Simulation summary

mercury(II) sulfide [Pmn21], (100) slab, 9.6 Å film / PBEsol / surface energy 0.04 J/m²
V5RhPt4 [P4/mmm], (101) slab, 10.6 Å film / PET-OMAD-S (machine-learned potential) (remark: doubtful: the cell, or its vacuum, may be too small for this result) / surface energy 2.80 J/m²
In2AlF6 [C2/m], (010) surface, 3.6 Å film / SG4 (remark: doubtful: it includes the strain energy of another functional's geometry) / surface energy 0.21 J/m²
UNi2In [Fm-3m], (110) surface, 4.5 Å film / SevenNet-0 (machine-learned potential) / surface energy 1.12 J/m²
Ca6PdBi2 [P-62m], (10-10) slab, 7.2 Å film / HSE06 (remark: doubtful: it includes the strain energy of another functional's geometry) / surface energy 0.54 J/m²
BaCa3Pd [I4mm], (100) slab, 8.6 Å film / PET-OMat-S (machine-learned potential) / surface energy 0.38 J/m²
TiMo2SiC4 [P3m1], (11-20) slab, 8.3 Å film / r²SCAN+SOC (remark: doubtful: it includes the strain energy of another functional's geometry) / surface energy 1.86 J/m²
SrRhCoSi2 [I-4m2], (100) slab, 6.0 Å film / HISS (remark: doubtful: it includes the strain energy of another functional's geometry) / surface energy 1.68 J/m²
InGaNAs [Cm], (010) slab, 3.7 Å film / r²SCAN / surface energy 0.25 J/m²
Hf2TaMoSi2 [Pmc21], (110) slab, 9.7 Å film / PBEsol / surface energy 3.06 J/m²
MgPtCuIn [F-43m], (110) slab, 6.7 Å film / PBEsol / surface energy 1.11 J/m²
Pd4Ge [Cmmm], (100) slab, 6.0 Å film / PBEsol / surface energy 1.54 J/m²